{"formula": "substrate-free HfO₂ film with a thickness of 8 cation layers, cut parallel to the (101) plane of the polar Pca21 crystal", "case": "polar axis c, with 1 HF taken up on each face per 36 Å² cell", "xc": "HSE06 on r2SCAN+rVV10 geometries", "remark": "not checked against measurements", "energy of the crystal that it was cut from relative to the bulk monoclinic (P21/c) phase [meV per cation]": 72.4}
{"formula": "substrate-free ZrO₂ film with a thickness of 4 cation layers, cut parallel to the (001) plane of the polar Pca21 crystal", "case": "polar axis c, bare, faces named by its polarization as cut", "xc": "HSE06 on r2SCAN+rVV10 geometries", "remark": "not checked against measurements", "energy of the crystal that it was cut from relative to the bulk monoclinic (P21/c) phase [meV per cation]": 62.7}
{"formula": "free-standing Hf₀.₅Zr₀.₅O₂ slab (parent phase: tetragonal P42/nmc, orientation: (110), cation layers: 6)", "case": "indexed on a 3.6 × 3.6 × 5.2 Å cell, Hf and Zr in alternate planes, with 2 HF taken up on each face per 26 Å² cell", "xc": "LDA on r2SCAN+rVV10 geometries", "remark": "not checked against measurements", "energy of the crystal that it was cut from relative to the bulk monoclinic (P21/c) phase [meV per cation]": 84.7}